{"compound": "GaAl₅Sb₆", "space_group": "P3m1", "system": "neutral Li in an interstitial position (Liᵢ), pure-element reservoirs, 36-atom supercell", "method": "PBE", "defect formation energy [eV]": 0.25}
{"compound": "YScInN₃", "space_group": "I4mm", "system": "neutral N vacancy (V_N) (next to 4 In, 1 Sc and 1 Y), pure-element reservoirs, 30-atom supercell", "method": "LDA", "remark": "doubtful: it includes the strain energy of another functional's geometry", "defect formation energy [eV]": 2.12}